DFT (r2SCAN) gives O bound to the Nb vacancy in niobium(IV) carbide in Fm-3m, No. 225 (O next to 5 Nb, host C displaced off the lattice sites) (remark: not checked against measurements) a binding energy of interstitial oxygen to the vacancy excluding ZPE (positive for attraction) of 3.70 eV and a vacancy trapping energy of interstitial oxygen with zero-point correction (positive when trapping is favorable) of 3.70 eV. DFT (r2SCAN) predicts that Ti on the Al site complexed with Mg on the Al site in wurtzite aluminium nitride (in its lowest form at each charge) (remark: not checked against measurements) has a lowest principal elastic dipole moment at charge -1 and E_F = E_v (positive sign: defect expands the lattice) of 1.6 eV, an intermediate principal component of the defect elastic dipole in charge state -1, Fermi energy at the valence-band maximum, positive for a defect that expands the host of 18.4 eV and a largest principal value of the elastic dipole tensor in charge state -1 with the Fermi level at the VBM (positive for lattice expansion) of 19.3 eV.